Calculated properties

## silicon-I, rhenium in an interstitial position, charge 0, spin 1/2, about D2 symmetry, nucleus: Re with 10 Si at 2.45 to 2.73 Å, part of the defect and with the most spin
DD-PBE0 on HSE06 geometries results
remark: sensitive to the k-mesh
net spin on the atom (in its Voronoi cell): 0.251 electrons